Computed values

crystal	system	method	remark	harmonic wavenumber [cm⁻¹]
α-cristobalite SiO2(101) slab bearing 4.9 single silanols (≡Si-OH) per square nanometer of surface	band of the symmetric Si-C stretch of CH3 bonded to Si (mixed with the symmetric Si-O stretch of O bonded to two Si; one mode per cell) at the reacting site before the step O-SiMe3* + SiCl4 → O-SiCl3* + SiMe3Cl (earlier: SiMe3(NMe2) binds at O-H and loses NMe2 as HNMe2), in-plane cell area of 1.6 nm²	HSE06-D3(BJ)	such values missed their lab check in r2SCAN+rVV10; less sure, as it couples to atoms that were held	604